Simulation summary

[r2SCAN] CaPt4Si2 (P42/mnm): formation energy = -0.9 eV per atom
[r2SCAN+rVV10] BiGaS3 (P21/c): formation energy = -0.6 eV per atom
[r2SCAN+rVV10] Li2ReBr6 (R-3): formation energy = -1.0 eV per atom
[r2SCAN] Ti3GaC (Pm-3m): formation energy = -0.7 eV per atom
[r2SCAN] ZnMoO4 (P-1): formation energy = -2.0 eV per atom [measured: formation enthalpy = -1139.7 kJ/mol]
[optB86b-vdW] GeF4 (I-43m): formation energy = -2.4 eV per atom
[r2SCAN] BaAs2O6 (C2/c): formation energy = -1.9 eV per atom
[r2SCAN] Y17CoZr6O36 (P1): formation energy = -3.6 eV per atom
[r2SCAN] VSi23O48 (C2): formation energy = -3.0 eV per atom
[r2SCAN] Ti8CN7 (Fm-3m): formation energy = -1.8 eV per atom
[r2SCAN] CaSbO3 (R3): formation energy = -2.2 eV per atom
[r2SCAN+rVV10] PdRh2Nb4Te12 (C2/m): formation energy = -0.5 eV per atom
[HSE06] CaHf4N6 (Cmcm): formation energy = -1.7 eV per atom
[HSE06] NaAl5Ti2O12 (Pbam): formation energy = -3.1 eV per atom
[r2SCAN+rVV10] MgZnTeSe (I212121): formation energy = -0.9 eV per atom
[r2SCAN] Ba4O3(OH)2 (P-3m1): formation energy = -2.4 eV per atom